At the PBEsol ΔSCF on r2SCAN+rVV10 geometries level, a Cl atom (bonded to Ta, and to Hf of the surface; Cl-Ta 2.40 Å, Cl-surface Hf 2.85 Å) of intact adsorbed TaCl5 on clean m-HfO<sub>2</sub>(001) (at a coverage of 0.95/nm²) (remark: its lab check passed, but had no case like this; the surface is metastable, as it has a lower form; at best metastable, as a reacted form is lower) shows a Cl 2p3/2 core ionization energy (relative to the vacuum level of the surface with no adsorbate, calibrated using one experimental peak) of 204.78 eV.